First-principles data

compound & symmetry & method & result & observed \\
\hline
LaMnO3 & P21/c & r2SCAN+U & maximum on-site magnetic moment 3.47 Bohr magnetons; μ_0M 0.77 T; lowest energy among non-FM spin configurations, referenced to FM 81 meV per magnetic atom & LaMnO3 (orthorhombic, Pnma): ordered moment 3.7 μB (for Mn, 4.2 K) \\
SrMn2P2 & P-3m1 & PBE & maximum on-site magnetic moment 3.04 Bohr magnetons; μ_0M 0.00 T; absolute spin polarisation at the Fermi level 0.0 %; lowest energy among non-FM spin configurations, referenced to FM -134 meV per magnetic atom & - \\
monoclinic Ga4FeN5 & C2, no. 5 & r2SCAN+rVV10 & maximum on-site magnetic moment 3.40 Bohr magnetons; μ_0M 0.00 T; lowest energy among non-FM spin configurations, referenced to FM -441 meV per magnetic atom & - \\
trigonal NbMn2La3O9 & P-3m1, no. 164 & r2SCAN+U & maximum on-site magnetic moment 4.00 Bohr magnetons; μ_0M 0.00 T; lowest energy among non-FM spin configurations, referenced to FM -48 meV per magnetic atom & - \\